Calculated properties

We ran r²SCAN with the coupling to phonons on SrAg2Si2 (strontium silver silicide) (I4/mmm) and found that its electronic specific heat coefficient γ calculated with r2SCAN is 4.09 mJ/(mol K²).
We ran r2SCAN meta-GGA on Cs3Au3Sb2 (R-3m) and found that its net spin moment is 0.0 μB/atom.
When NaBaBN2 (Aem2) is calculated with r2SCAN meta-GGA, the mass per unit volume is 3.82 g/cm^3 and the cohesive energy per atom is 4.80 eV/atom.
We ran r²SCAN, of the electrons alone, at long wavelengths on CsScV2O7 (cesium scandium vanadium oxide) (R3m) and found that its refractive index is 1.847 and its n_max − n_min is 0.007.
We ran GGA-PBEsol on ordered Na0.25Li0.75BF4 (P2/m) and found that its optical dielectric constant is 1.83, its wavenumber of the lowest optical phonon at the Γ point is -29 cm-1 and its highest Γ-point phonon frequency including LO–TO splitting is 1178 cm-1.
We ran HSE06+D3 on Zn2H3(BF4) (Cm) and found that its calculated direct band gap is 6.03 eV, its mass per unit volume is 3.10 g/cm^3 and its ΔE vs. competing phases is 54 meV atom⁻¹.
When Bi2HgSe2Cl4 (P2_1/c) is calculated with HSE06 hybrid DFT, the calculated E_g is 3.0 eV.
When RePtB (rhenium platinum boride) (P-6m2) is calculated with time-dependent LDA, the TDDFT principal electron energy-loss peak position is 29.8 eV.
We ran r²SCAN+rVV10 on TlCa2SbTe4 (Cmmm) and found that its calculated E_g is 0.6 eV.
When NaPd2 (P6/mmm) is calculated with r2SCAN meta-GGA, the heat of formation is 0.0 eV/atom.
When TaOBr2 (C2/m) is calculated with HSE06 hybrid DFT, the calculated E_g is 1.8 eV.
We ran r²SCAN+rVV10 on NaYS2 (R-3m) and found that its heat of formation is -2.2 eV/atom.
We ran GGA-PBEsol on CaMgCd4 intermetallic (F-43m) and found that its mass per unit volume is 6.20 g/cm^3 and its total DOS at the Fermi energy is 0.37 per eV per atom.
We ran r²SCAN, for one domain at 0 K on Mg3GaN3 (magnesium gallium nitride) (R3m) and found that its absolute value of the piezoelectric charge constant d_33 along the c axis is 0.2 pC/N.
When CaGaSi (calcium gallium silicide) (P6_3/mmc) is calculated with r2SCAN meta-GGA, the planar-surface α_s is 54 %, the localized surface plasmon resonance quality factor −ε_1/ε_2 at 555 nm is 0.00, the reflectance R at λ = 555 nm is 35 %, the visible light transmission (VLT) at 10 nm film thickness is 42 %, the 555 nm reflectivity contrast between light polarizations is 19 points and the ratio of the second-largest to the largest principal plasma energy is 1.
When InSn2Cl5 (indium tin chloride) (C2/m) is calculated with r²SCAN+rVV10, the heat of formation is -1.1 eV/atom.
We ran HSE06 hybrid DFT on 2H-LiNbSe2 (P6_3/mmc) and found that its calculated E_g is 1.0 eV.
When Tl3TmU5O18 (thallium thulium uranium oxide) (P-1) (temperature: 300) is calculated with Boltzmann equation in r²SCAN, the lattice thermal conductivity (κ_xx + κ_yy + κ_zz)/3 at 300 K in r2SCAN is 3.05 W m⁻¹ K⁻¹, the lattice thermal conductivity along the least conductive direction at 300 K (BTE, r2SCAN) is 2.82 W m⁻¹ K⁻¹, the highest-to-lowest directional ratio of lattice thermal conductivity κ_l at 300 K obtained by solving the BTE with r2SCAN force constants is 1.23 and the mean phonon Γ/ω (r2SCAN, 300 K) is 3.4 %.
We ran r²SCAN+rVV10 on RbNbS3 (rubidium niobium sulfide) (Cmc2_1) and found that its calculated direct band gap is 0.80 eV.
We ran r2SCAN meta-GGA on NaPaKr2Cl6 (Fm-3m) and found that its high-frequency dielectric constant ε_∞ (r2SCAN) is 2.71.
When ZrAgAl intermetallic (F-43m) is calculated with PET-OMAD, the temperature derivative of pressure at constant volume and 300 K from a machine-learned interatomic potential is 2.85 MPa/K.
We ran GGA-PBEsol on antiperovskite La3InN and found that its ρ_el-ph (T = 300 K, lowest-resistivity direction) is 33.31 μΩ-cm, its maximum-to-minimum directional resistivity ratio is 1.00, its electron-phonon resistivity at 77 K in the Ziman approximation is 6.02 μΩ-cm, its temperature coefficient of resistivity (TCR) due to electron-phonon scattering at 300 K is 0.36 % per K, its electron mean free time in the Drude model at 300 K is 11.5 fs and its unscreened plasma energy ħω_p calculated with the PBEsol functional is 3.57 eV.
We ran G0W0 from r²SCAN (with r²SCAN's spin-orbit coupling added) on KBr3 (potassium bromide) (C2/c) and found that its calculated smallest direct gap from G0W0 with spin-orbit coupling is 4.55 eV and its calculated difference between the direct and fundamental band gaps (G0W0+SOC) is 0.14 eV.
We ran r2SCAN meta-GGA on GeHPO3·H2O (P1) and found that its volume per atom is 12 Å³ per atom.
When NaGaGeP2 (R3m) (temperature: 300) is calculated with Boltzmann equation in PET-MAD, on a structure that the potential relaxed and DFT didn't, the average κ_L at 300 K (MLIP, BTE) is 5.95 W m⁻¹ K⁻¹, the maximum directional lattice thermal conductivity κ_lat at T = 300 K (BTE with MLIP force constants) is 7.80 W m⁻¹ K⁻¹, the lowest directional lattice thermal conductivity at 300 K from the Boltzmann transport equation with a machine-learning interatomic potential is 2.26 W m⁻¹ K⁻¹, the κ_L anisotropy (max/min) at 300 K from the phonon BTE with an ML potential is 3.45, the isotopically pure mean κ_L at 300 K (MLIP, BTE) is 6.11 W m⁻¹ K⁻¹ and the phonon ⟨Γ/ω⟩ at 300 K (MLIP, BTE) is 1.6 %.
When LiMgAlH6 (lithium magnesium aluminum hydride) (P321) is calculated with r2SCAN meta-GGA, the volume per atom is 9 Å³ per atom.
When La3GaN (Pm-3m) is calculated with GGA-PBEsol, the volume per atom is 25 Å³ per atom.
When CsCuMnTe2 (cesium copper manganese telluride) (I-4m2) is calculated with r²SCAN+rVV10, the net spin moment is 0.0 μB/atom.
When LiTi3Al4 (P4/mmm) is calculated with r2SCAN meta-GGA, the electrical resistivity of a square nanowire 8 nm wide at 300 K (r2SCAN) is 26.4 μΩ-cm.
When CsNbSe3 (cesium niobium selenide) (Cmc2_1) is calculated with r²SCAN+rVV10, the volume per atom is 30 Å³ per atom.
We ran GGA-PBE on LaAu2Tl intermetallic (Fm-3m) and found that its volume per atom is 25 Å³ per atom.
We ran r2SCAN meta-GGA on Na3CaNiGe (P4/nmm) and found that its heat of formation is -0.3 eV/atom.